First-principles data

* glassy TiSi2O6, one NO molecule, at one cell's bottleneck, in a ring of 2 Ti, 4 Si and 6 O atoms, centred 1.88 Å from the nearest atom of the undisturbed glass, closest contact N to O 2.46 Å: rev-vdW-DF2 on r2SCAN+rVV10 geometries (remark: not checked against measurements; a learned potential made the glass; the search can miss sites where the gas takes an electron or reacts; counted from a lower form of the glass) activation energy for diffusion, from the most stable site to the top of the easiest path through the glass 1.14 eV